First-principles data

formula & symmetry & system & method & result \\
\hline
rhombohedral ordered AuCl$_{0.5}$I$_{0.5}$ & R$\bar{3}$m & - & DFT (LDA) & density of electronic states g(E) within roughly 0.2 eV on either side of the Fermi level 0.397 states/eV per atom; mean Fermi speed 4.577 10⁵ m/s \\
tetragonal IrLaGe$_3$ & I4mm & +2% biaxial strain parallel to (001) & DFT (r2SCAN) & density of electronic states g(E) within roughly 0.2 eV on either side of the Fermi level 0.317 states/eV per atom; energy relative to the unstrained structure 8.982 meV atom⁻¹; average of the two in-plane principal stresses (tension taken as positive) 3.587 GPa \\
cubic Au$_2$ZrLi & Fm$\bar{3}$m & P = 2 GPa & RPBE & density of electronic states g(E) within roughly 0.2 eV on either side of the Fermi level 0.728 states/eV per atom; mean Fermi speed 4.719 10⁵ m/s \\
AgGaTeSe & Pm & - & PBEsol+D3 & density of electronic states g(E) within roughly 0.2 eV on either side of the Fermi level 0.382 states/eV per atom \\